First-principles data

TPSS predicts that Ge_{Ta} in wolframite InTaO4 (substitution level 1/4) has a calculated widest DOS gap near the Fermi level EF of 3.174 eV and a calculated gap between the highest occupied and lowest unoccupied levels of 0.018 eV.

GW (G₀W₀@r2SCAN) gives Al_{Zn} in Rb2ZnAsH (P2_1/m, No. 11) (substitution level 1/6) a calculated widest DOS gap near the Fermi level EF of 1.451 eV and a calculated gap between the highest occupied and lowest unoccupied levels of 1.451 eV.